H2InCrO4 (Pm), neutral In vacancy, 32-atom cell / GGA-PBE / net spin magnetisation per cell 8.999 μ_B / largest atomic spin magnetic moment 2.467 μ_B
YBr (P-3m1, No. 164) / r2SCAN+D3(BJ) / cell volume per atom 30.6 Å3/atom